Simulation summary

A sheet of InGaSe2 was studied in PET-OMAD-S+D3(BJ) (machine-learned potential), where its lowest optical phonon frequency at Γ (imaginary shown as negative) equals 39.11 cm^-1.
Within DFT (PBEsol), TiPb2O6 (space group C222) is found to have a lowest optical phonon frequency at Γ (imaginary shown as negative) of -68.12 cm^-1.
Within RPBE, AgIn (space group P-6m2) (under uniaxial strain of +2.25% in the [11-20] direction, other dimensions fixed) is found to have a lowest optical phonon frequency at Γ (imaginary shown as negative) of 57.13 cm^-1.
cubic potassium bismuthide (space group Fm-3m) (+2% uniaxial strain parallel to [110]) was studied in DFT (PBEsol), where its lowest optical phonon frequency at Γ (imaginary shown as negative) equals 50.21 cm^-1.
AlBP2 (space group P-6m2) was studied in DFT (LDA), where its lowest optical phonon frequency at Γ (imaginary shown as negative) equals -270.3 cm^-1.
B6N5P (space group Cm) was studied in MACE-MPA-0 (machine-learned potential), where its lowest optical phonon frequency at Γ (imaginary shown as negative) equals 290.4 cm^-1.
Within PET-OMAD-S+D3(BJ) (machine-learned potential), CaMg7Sn4 (space group P-43m) is found to have a lowest optical phonon frequency at Γ (imaginary shown as negative) of 60.47 cm^-1.
Al2PSb (space group P-4m2) (-1.2% uniaxial strain along [100]) was studied in rev-vdW-DF2, where its lowest optical phonon frequency at Γ (imaginary shown as negative) equals 95.81 cm^-1.
Within DFT (PBEsol), CoAl2O4 (space group Fd-3m) (+3.6% biaxial strain in the (001) plane, other dimensions held) is found to have a lowest optical phonon frequency at Γ (imaginary shown as negative) of 173.5 cm^-1.
Within DFT (r2SCAN), ordered Hf0.5Zr0.5O2 (space group P-4m2) ((100) biaxial strain, ε = -1.5%) is found to have a lowest optical phonon frequency at Γ (imaginary shown as negative) of 52.95 cm^-1, a relative permittivity ε_r (electronic contribution, averaged over directions) of 4.934 and a long-wavelength index of refraction (isotropic average) of 2.221.
Within DFT (PBE), niobium mononitride (NbN) (space group I4_1md) is found to have a lowest optical phonon frequency at Γ (imaginary shown as negative) of 215.2 cm^-1.
Within PET-OMat-S (machine-learned potential), triiron boride (Fe3B) (space group Cmcm) is found to have a lowest optical phonon frequency at Γ (imaginary shown as negative) of 168.6 cm^-1.
Within MACE-MPA-0 (machine-learned potential), Nb4CdAlC2 (space group P-6m2) is found to have a lowest optical phonon frequency at Γ (imaginary shown as negative) of 60.54 cm^-1.
wurtzite magnesia (space group P6_3mc) was studied in DFT (r2SCAN), where its lowest optical phonon frequency at Γ (imaginary shown as negative) equals 197.5 cm^-1.
CsSnClI2 (space group P4/mmm) was studied in MACE-MPA-0 (machine-learned potential), where its lowest optical phonon frequency at Γ (imaginary shown as negative) equals -80.11 cm^-1.
ordered RuGe0.25Si0.75 (space group R3) was studied in DFT (PBEsol), where its lowest optical phonon frequency at Γ (imaginary shown as negative) equals 147.8 cm^-1.
Within DFT (r2SCAN), CsRbBr2 (space group P-3m1) is found to have a lowest optical phonon frequency at Γ (imaginary shown as negative) of 48.22 cm^-1.
cinnabar mercuric telluride was studied in PET-MAD-S 1.6 (machine-learned potential), where its lowest optical phonon frequency at Γ (imaginary shown as negative) equals 21.80 cm^-1.
Within AM05, Rh3Cu (space group Pmmm) is found to have a lowest optical phonon frequency at Γ (imaginary shown as negative) of 135.2 cm^-1.
Co2Pt2VGe (space group P-6m2) was studied in MACE-MPA-0 (machine-learned potential), where its lowest optical phonon frequency at Γ (imaginary shown as negative) equals -26.37 cm^-1.
Within SevenNet-0 (machine-learned potential), magnesium hafnate (MgHfO3) (space group Cmce) is found to have a lowest optical phonon frequency at Γ (imaginary shown as negative) of 96.56 cm^-1.
GeGaSbTe4 (space group I-4m2) was studied in PET-OMat-S (machine-learned potential), where its lowest optical phonon frequency at Γ (imaginary shown as negative) equals -101.2 cm^-1.
ZnGeO2 (space group P4/nmm) was studied in rVV10, where its lowest optical phonon frequency at Γ (imaginary shown as negative) equals -110.1 cm^-1.
titanium monosilicide (TiSi) (space group Cmmm) was studied in DFT (PBE), where its lowest optical phonon frequency at Γ (imaginary shown as negative) equals 123.3 cm^-1.
Li3Ag (space group Fm-3m) was studied in BLYP, where its lowest optical phonon frequency at Γ (imaginary shown as negative) equals 156.7 cm^-1.
Within PET-OMat-S (machine-learned potential), PbGe9 (space group Imm2) is found to have a lowest optical phonon frequency at Γ (imaginary shown as negative) of 36.00 cm^-1.
wurtzite boron nitride was studied in GFN1-xTB (tight binding), where its lowest optical phonon frequency at Γ (imaginary shown as negative) equals 455.8 cm^-1.
Ga3AlP3Sb (space group Pmm2) was studied in GFN1-xTB (tight binding), where its lowest optical phonon frequency at Γ (imaginary shown as negative) equals 35.54 cm^-1.
Within GFN1-xTB (tight binding), ordered In0.8Al0.2P (space group R3m) is found to have a lowest optical phonon frequency at Γ (imaginary shown as negative) of 34.89 cm^-1.
Sb5GaN4As2 (space group P31m) was studied in DFT (PBEsol), where its lowest optical phonon frequency at Γ (imaginary shown as negative) equals 37.33 cm^-1.
MnCoPd (space group I4mm) was studied in MACE-MPA-0 (machine-learned potential) (remark: doubtful: it relaxed to a cell whose proportions differ from the given one's by over 8%), where its lowest optical phonon frequency at Γ (imaginary shown as negative) equals 121.6 cm^-1.
Within PET-OMat-S (machine-learned potential), AuCuSn2 (space group Imm2) is found to have a lowest optical phonon frequency at Γ (imaginary shown as negative) of 39.67 cm^-1.